amorphous InGaZnO₄ cooled from the melt at 270 K/ps, Ga atom (bonded to 4 O at 1.79 to 1.90 Å), quenched sample no. 3, free of defects | HSE06 on r2SCAN geometries (remark: such values missed their lab check; a learned potential made the glass; the sign means little, as η is near 1) | ⁷¹Ga quadrupolar coupling constant C_Q: -17.9 MHz